Within PET-OMat-S (machine-learned potential), Au incorporated on the Ir sublattice in A15 Ti<sub>3</sub>Ir (#223) (on 1 of 8 sublattice sites) is found to have a substitution energy E<sub>sub</sub> of 0.97 eV.